Task: estimate the PET-OMAD-S (machine-learned potential) result for ordered Hg₀.₈Zn₀.₂S (I-4m2, tetragonal).
Answer: lowest optical phonon at the zone centre (negative if imaginary) 15.32 cm⁻¹

Q: What does HISS give for In₂Ag₂MgLa (P-3m1, trigonal)?
A: The calculated band gap is 0.00 eV.

Q: What does PBEsol give for ordered Hf₀.₂Zr₀.₈ (Immm, orthorhombic) (ε_biax = +2% in the (010) plane) (remark: without LO-TO splitting)?
A: The highest zone-center phonon is 167 cm-1.

Task: estimate the HSE06 result for VNbLu₂O₈ (I-4, tetragonal).
Answer: formation energy -3.20 eV/atom

Q: What does r2SCAN give for Al₃Ni₄Ta₂Ge₃ (I4/mmm, tetragonal)?
A: The formation energy is -0.27 eV/atom.

Q: What does optB88-vdW give for TiTa2Ru (Immm)?
A: The volume is 16.5 Å³/atom.

Q: What does r2SCAN give for SnCdK₂S₄ (I-42m, tetragonal) (ε_biax = +0.5% in the (110) plane) (remark: without LO-TO splitting)?
A: The highest zone-center phonon is 354 cm-1.

Q: What does PBEsol give for InLi₂CaS₄ (I-42m, tetragonal)?
A: The volume is 20.2 Å³/atom.

Task: estimate the LDA result for SnCdSe₂ (P4/mmm, tetragonal).
Answer: density of states within about 0.4 eV of the Fermi level 0.193 states/eV per atom and energy of mixing from CdSe and SnSe in the Fm-3m structure 6.924 meV/atom

Task: estimate the OFR2 result for ordered In₀.₂₅Al₀.₇₅Sb (Cm, monoclinic) (remark: doubtful: it includes the strain energy of another functional's geometry).
Answer: formation energy -0.20 eV/atom

Task: estimate the r2SCAN result for CaAlPO (P63mc).
Answer: lowest optical phonon at the zone centre (negative if imaginary) 97.95 cm⁻¹, mean lattice thermal conductivity at 300 K 13.12 W/(m K), lattice thermal conductivity across the c axis at 300 K 14.84 W/(m K), lattice thermal conductivity along the c axis at 300 K 9.696 W/(m K) and mean lattice thermal conductivity at 300 K with a single isotope of each element 13.30 W/(m K)

Task: estimate the MACE-MPA-0 (machine-learned potential) result for MoTaN (P4/nmm, tetragonal).
Answer: lowest optical phonon at the zone centre (negative if imaginary) 63.83 cm⁻¹

Q: What does MGGAC give for ordered Cd₀.₂₅Zn₀.₇₅Te₀.₂₅S₀.₂₅Se₀.₅ (Amm2, orthorhombic)?
A: The calculated band gap is 1.11 eV.

Task: estimate the LDA result for La2PdCu (Amm2).
Answer: volume 23.5 Å³/atom

Q: What does HSE06 give for CdYSi (P-62m, hexagonal) (with the lattice vectors of YAgSi)?
A: The density of states within about 0.2 eV of the Fermi level is 0.625 states/eV per atom.

Q: What does r2SCAN-L give for Ru₂VSi (Fm-3m, cubic) (remark: not the ground state)?
A: The density of states within about 0.2 eV of the Fermi level is 0.621 states/eV per atom, the mean Fermi velocity is 1.898 10⁵ m/s, the spin polarisation near the Fermi level is 97.22 % and the largest spin moment on one atom is 0.978 μB.